Calculated properties

Formula, Symmetry, System, Method, Remark, Result
ordered Sr0.5Ca0.5Bi, P-6m2, -, r²SCAN+rVV10, -, net spin moment 0.00 μB/atom
BrInS, R3m, -, HSE06+D3, -, atomic volume 28.3 Å3/atom
orthorhombic BFe3, Pnma, (120) slab, r2SCAN meta-GGA, -, surface formation energy 2.85 J/m^2
H-type La2O7Si2, -, (100) slab, r2SCAN meta-GGA, -, E_vac − E_VBM 6.94 eV
ordered GeSe0.8S0.2, Cm, -, r2SCAN meta-GGA, -, net spin moment 0.00 μB/atom
Cs2PbC14Bi6, P6/m, -, r²SCAN+rVV10, -, atomic volume 22.7 Å3/atom
Mn2FePt5, P4/mmm, (112) surface, RPBE, -, RPBE-calculated oxygen adsorption energy ΔE_O* 0.23 eV
ordered Ba0.75Sr0.25Cu2Te2, Pm, -, r2SCAN meta-GGA, -, ΔHf -0.85 eV atom⁻¹
MgSe, P63/mmc, -, r2SCAN meta-GGA, -, ionisation energy of a hydrogen-like donor 43.4 meV; hydrogenic donor radius 13.7 angstrom; static relative permittivity εr screening a point charge 12.3
AlCoF6, Fm-3m, -, r2SCAN meta-GGA, -, mass per unit volume 3.26 g/cc; signed distance to the hull of all other phases (positive above) 49 meV per atom; cohesive energy 4.66 eV atom⁻¹
Ag2ZnSnS4, I-42m, -, DD-r²SCANH with spin-orbit coupling, -, DD-r2SCANH minimum direct gap minus fundamental gap 0.00 eV
Ga5NO6, C2/m, -, r²SCAN+rVV10, -, mass per unit volume 5.91 g/cc; cohesive energy 4.96 eV atom⁻¹
Ta3Co4Zn, Im-3m, -, r2SCAN meta-GGA, -, atomic volume 13.8 Å3/atom
Ca2HfO10Ta2Tl2, P21/c, -, r2SCAN meta-GGA, -, atomic volume 14.5 Å3/atom
Ag6Be2GaMoSn2Te12, Fmm2, -, r²SCAN+rVV10, the magnetic order is undecided, net spin moment 0.04 μB/atom
Ba3O13Sc4Sr2W, P4/mmm, -, r2SCAN meta-GGA, -, mass per unit volume 5.78 g/cc; cohesive energy 6.33 eV atom⁻¹; density of states at the Fermi energy 0.049 per eV per atom
AuInPd4, C2/m, -, r2SCAN meta-GGA, -, ΔHf -0.35 eV atom⁻¹
F8S, C2/m, (11-3) slab, r²SCAN+rVV10, -, surface formation energy 0.07 J/m^2
Ge2KLaS6Se2Sr2, P-1, (010) slab, r²SCAN+rVV10, -, surface formation energy 0.45 J/m^2
K4Sc2S5, P21/c, -, r²SCAN+rVV10, -, net spin moment 0.00 μB/atom
Ag4O4STe, P213, -, r²SCANh, -, calculated direct gap Eg^dir 1.91 eV; calculated band gap including spin-orbit coupling 1.77 eV; mass per unit volume 6.50 g/cc; signed distance to the hull of all other phases (positive above) -18 meV per atom
CaO3Rh, P21/m, -, "a learned potential, on slabs that it relaxed and DFT didn't", -, "⟨γ⟩_Wulff (MLIP-relaxed slabs, not DFT-relaxed) 1.53 J/m^2; area fraction of the dominant facet family in the Wulff shape (MLIP-relaxed slabs, no DFT relaxation) 11 %; Wulff shape flatness (MLIP-relaxed slabs, no DFT relaxation) 1.1; equilibrium crystal shape (ECS) elongation from MLFF-relaxed slabs without DFT relaxation 1.21; equilibrium morphology sphericity (slabs optimised by ML potential, not by DFT) 0.95"
Pt2Te3, R-3m, -, r²SCAN+D4, -, mass per unit volume 10.64 g/cc; signed distance to the hull of all other phases (positive above) -2 meV per atom; density of states at the Fermi energy 0.26 per eV per atom
Bi2Cl4S, Ima2, -, r²SCAN+D4, -, calculated direct gap Eg^dir 2.72 eV